Q: What does HLE17 give for rhombohedral S (R-3) (at 1 GPa)?
A: The electron effective mass is 1.35 m0.

Task: estimate the DFT-PBEsol result for HfTiNbPb (No. 99) (remark: without LO-TO splitting).
Answer: ω_max(Γ) 247 cm-1

Q: What does DFT-PBEsol give for Zr2IrCo (No. 123)?
A: The formation enthalpy is -0.56 eV per atom.

Task: estimate the DFT (r2SCAN) result for YRh2P2 (No. 129) (under uniaxial strain of +2% in the [001] direction).
Answer: mean atomic volume 16.0 Å³/atom

Task: estimate the DFT (r2SCAN) result for K2MnGeF6 (No. 148) ((0001) in-plane biaxial strain of -2%).
Answer: magnetic moment per atom 0.50 μB per atom

Q: What does DFT (r2SCAN) give for Cd3S2Se (No. 160)?
A: The computed smallest direct gap is 1.228 eV.

Task: estimate the DFT (r2SCAN) result for Sc2Sb4O8BrCl (I4/mmm).
Answer: orientationally averaged effective hole mass (harmonic average) 0.718 m0, Voigt–Reuss–Hill shear modulus 50.64 GPa, VRH Young's modulus 127.7 GPa, elastic constant C11 288.0 GPa and elastic constant C12 39.47 GPa

Q: What does DFT-PBEsol give for In5Ga3Te8 (No. 6) ((001) in-plane biaxial strain of +1%)?
A: The mean atomic volume is 28.2 Å³/atom.

Task: estimate the rMS-RPBEl result for Au7Ge (Fm-3m) (remark: doubtful).
Answer: density of states within about 0.2 eV of the Fermi energy 0.317 states/eV per atom

Task: estimate the HISS+SOC result for SrAu2Sn2 (No. 129) (remark: doubtful).
Answer: density of states within about 0.2 eV of the Fermi energy 0.346 states/eV per atom

Task: estimate the HSE06+D3(BJ) result for HfW2O8 (No. 164) ((0001) in-plane biaxial strain of +2%).
Answer: computed smallest direct gap 5.125 eV

Task: estimate the DFT (r2SCAN) result for La3YIn4 (No. 123) (under uniaxial strain of +1.5% in the [100] direction).
Answer: c-axis length 15.71 Å, ρ_calc 6.704 g cm⁻³, average distance from each atom to its closest neighbor 3.360 Å, shortest In–X distance (X in the first shell) 3.255 Å, maximum distance from In to its first-shell neighbors 4.099 Å and strain averaged over the two transverse directions -0.622 %

Q: What does rev-vdW-DF2 give for GeSiC3 (No. 160)?
A: The density of states within about 0.2 eV of the Fermi energy is 0.127 states/eV per atom.

Q: What does DFT (r2SCAN) give for MoCu3S4 (P-43m)?
A: The formation enthalpy is -0.47 eV per atom.

Task: estimate the SevenNet-0 (machine-learned potential) result for Fe5Si2Ge (No. 139).
Answer: formation enthalpy -0.29 eV per atom

Task: estimate the DFT-PBEsol result for HfTiZr4Ga4 (No. 83).
Answer: density of states within about 0.2 eV of the Fermi energy 1.093 states/eV per atom, spin polarisation in the vicinity of the Fermi level 0.44 % and largest single-site spin moment (m_max) 0.594 μB

Task: estimate the hybrid DFT (HSE06) result for NiAl4 (No. 87) ((001) in-plane biaxial strain of +2.4%, no out-of-plane cell relaxation).
Answer: density of states within about 0.2 eV of the Fermi energy 0.342 states/eV per atom, elastic strain energy 11.98 meV/atom and direction-averaged in-plane stress σip (positive for tension) 5.338 GPa

Task: estimate the optPBE-vdW result for Pt2Co3In3 (P-62m) (remark: doubtful: it includes the strain energy of another functional's geometry).
Answer: formation enthalpy 0.01 eV per atom

Q: What does DFT-PBEsol give for USn (No. 123)?
A: The a is 3.035 Å, the c-axis length is 4.906 Å, the ρ_calc is 13.11 g cm⁻³, the average distance from each atom to its closest neighbor is 3.035 Å and the smallest separation between any tin atom and another atom is 3.035 Å.

Task: estimate the HSE06+D3 result for C4H8I4Sn (P-421c).
Answer: computed smallest direct gap 4.234 eV

Q: What does r2SCAN-L give for NbRh5 (No. 65) ((010) in-plane biaxial strain of -2.4%)?
A: The density of states within about 0.2 eV of the Fermi energy is 0.843 states/eV per atom.

Task: estimate the optB88-vdW result for AuNi2In2 (No. 107) (remark: doubtful: it includes the strain energy of another functional's geometry).
Answer: formation enthalpy 0.12 eV per atom

Q: What does BEEF-vdW give for Pt2Pd3Si4 (No. 156) (pressure: 5 GPa)?
A: The mean atomic volume is 15.9 Å³/atom.

Task: estimate the vdW-DF-cx result for CaAu3Ni2 (No. 191).
Answer: formation enthalpy -0.19 eV per atom